First-principles data

| formula | symmetry | method | cell volume per atom [A^3/atom] |
|---|---|---|---|
| monoclinic Li2MgHf2N4 | Pm | r2SCAN | 11.2 |
| Sc2Nb2N5H | C2 | r2SCAN | 10.7 |
| trigonal CsRb2As2Cl9 | P-3m1 | r2SCAN+rVV10 | 28.2 |
| Fe6Al7 | R-3m | r2SCAN | 13.2 |
| monoclinic Ag12Cd5AlSn5MoTe12Se12 | C2 | r2SCAN+rVV10 | 29.8 |
| rhombohedral LiAc2TaO6 | R-3 | PBE0 | 13.2 |
| monoclinic Co3NiAs8 | Cm | r2SCAN | 15.6 |
| Pr2CuTaO6 | P21/c | r2SCAN | 13.4 |